{"compound": "Sc2InY2N5", "space_group": "Immm, orthorhombic", "method": "DFT (LDA)", "calculated bandgap [eV]": 0.45}